Computed values

At the transition-state theory on rev-vdW-DF2//r²SCAN+rVV10 level, the reaction HfCp(NMe2)3 → Hf(NMe2)3* + C5H5* (HfCp(NMe2)3 = (cyclopentadienyl)tris(dimethylamido)hafnium) on H-terminated Ru(0001) with one H atom in every fcc hollow (in-plane cell area 1.01 nm², pressure of the gas 10 Pa) (remark: this method missed its lab check on sticking probabilities; a lower, reacted state exists; another reaction may be faster; crowded by its periodic images; with estimated vibrations) shows a log10 of the first-order rate constant for reaction of the adsorbed species, in s⁻¹, at 250 °C of -4.2.
At the transition-state theory on optB88-vdW//r²SCAN+rVV10 level, the reaction O-[C3H9Si]* + WCl5 → O-WCl4* + [C3H9Si]Cl at a full inhibitor layer of (dimethylamino)trimethylsilane (bound by SiMe3(NMe2) + H* → SiC3H9* + C2H7N; 2.7 per nm²), less one molecule per cell, on amorphous Al2O3 with 7.2 OH per nm² (1.11 nm² cell, gas at 10 Pa) (remark: not checked against measurements; one patch of a glass that a learned potential made; the slab has a lower form; with estimated vibrations) shows a log10 of the first-order rate constant for reaction of the adsorbed species, in s⁻¹, at 400 °C of 1.4.